DFT results

With PET-OMat-S (machine-learned potential), we obtain for SrRhIrGe2 (I-4m2) a bulk modulus of 84 GPa.

Calculations on CaCuB (calcium copper boride) (P-6m2) with PBEsol yield a bulk modulus of 86 GPa.

Calculations on NiPd3O4 (nickel palladium oxide) (Fmmm) with PBEsol yield a bulk modulus of 189 GPa.

With PBEsol, we obtain for AlGa2P2Sb (P3m1) a bulk modulus of 70 GPa.

With PBEsol, we obtain for Sr2Zn intermetallic (I4/mmm) a bulk modulus of 20 GPa.

With HSE06, we obtain for HfTi2GaB (hafnium titanium gallium boride) (P4/mmm) a bulk modulus of 141 GPa.

Calculations on BrClH2Li4O2 (Pm) with PBEsol yield a bulk modulus of 35 GPa.

With PBEsol, we obtain for WVN (tungsten vanadium nitride) (P3m1) a bulk modulus of 301 GPa.

Calculations on Cl2H5N (Imm2) with rVV10 yield a bulk modulus of 17 GPa.

Calculations on Br4CaI2Th (C2) with HSE06+D3(BJ) yield a bulk modulus of 18 GPa.

Calculations on Mo2Al (Cmcm) with HSE06 yield a bulk modulus of 219 GPa.

Calculations on Rb2SnMg2Te4 (rubidium tin magnesium telluride) (C2/m) with PBEsol yield a bulk modulus of 21 GPa.

Calculations on CuCo5 intermetallic (P-62m) with PET-OMat-S (machine-learned potential) yield a bulk modulus of 178 GPa.

Calculations on MgPt2In intermetallic (I4/mmm) with HSE06 yield a bulk modulus of 153 GPa.

Calculations on TiCoPtAl intermetallic (I-4m2) with PBEsol yield a bulk modulus of 206 GPa.

Calculations on HfNbTi2N2 (hafnium niobium titanium nitride) (Pm) with PET-MAD-S 1.6 (machine-learned potential) yield a bulk modulus of 186 GPa.

Calculations on Ta2VC3 (tantalum vanadium carbide) (P4/nmm) with PBEsol yield a bulk modulus of 328 GPa.

With PBEsol, we obtain for I3Li6N (P-3m1) a bulk modulus of 29 GPa.

With BLYP, we obtain for BaCa3Zn2 intermetallic (P4mm) a bulk modulus of 27 GPa.

Calculations on Ta4CuAg3Al4 intermetallic (P2/m) with MACE-MPA-0 (machine-learned potential) yield a bulk modulus of 163 GPa.

With PBEsol, we obtain for RhPd2Sn (P4/mmm) a bulk modulus of 196 GPa.

With MACE-MPA-0 (machine-learned potential), we obtain for AgCd2GaS2Se2 (Fmm2) a bulk modulus of 47 GPa.

With SG4, we obtain for Ba2CN2Cl2 (C2/m) a bulk modulus of 38 GPa.

With PBEsol, we obtain for Ca2YS3 (calcium yttrium sulfide) (P-3m1) a bulk modulus of 74 GPa.

With PBEsol, we obtain for MgSr2Zn intermetallic (P4/mmm) a bulk modulus of 24 GPa.

With PET-OMat-S (machine-learned potential), we obtain for NiPd5In2Sn4 (Immm) a bulk modulus of 101 GPa.

With PET-OMAD-S (machine-learned potential), we obtain for TiNbRu4Al2 intermetallic (P4/mmm) a bulk modulus of 215 GPa.

With PET-OMat-S (machine-learned potential), we obtain for Br6CsSbZn (P312) a bulk modulus of 12 GPa.

Calculations on Ca6Pd2SbAu3 (Immm) with PBEsol yield a bulk modulus of 56 GPa.

Calculations on Y2ScAg (P4mm) with PBEsol yield a bulk modulus of 55 GPa.

With PET-OMAD-S (machine-learned potential), we obtain for Ti2Ta3WC3 (titanium tantalum tungsten carbide) (P3m1) a bulk modulus of 209 GPa.

With PET-OMAD-S (machine-learned potential), we obtain for La2YAlO6 (lanthanum yttrium aluminum oxide) (R-3) a bulk modulus of 140 GPa.